Simulation summary

Task: estimate the ωB97X-D3(BJ) result for gaseous MoO2(OMe)2 (name: dimethoxodioxomolybdenum).
Answer: Hirshfeld charge q(Mo) 1.00 e, Hirshfeld charge on each terminal O atom bonded to the central Mo -0.37 e and Hirshfeld partial charge of each methoxide ligand -0.13 e